{"compound": "a-InGaZnO4 cooled at a rate of 270 × 10¹² K/s", "system": "O atom (bonded to 2 In and 1 Zn; 2.94 Å from the defect) at an O vacancy holding one H (charge +1; as H on metal; the missing O was bonded to 2 In and 2 Ga; nearest metals Ga at 1.8 Å, In at 2.1 Å, Ga at 2.3 Å, In at 2.5 Å and In at 3.6 Å)", "method": "LAK on r2SCAN geometries", "remark": "such values missed their lab check; a learned potential made the glass", "oxygen-17 quadrupolar coupling C_Q [MHz]": 5.66}